Calculated properties

[optB88-vdW] ZnAl2SiO6 (space group P-3m1): conduction-band effective mass = 0.45 m_e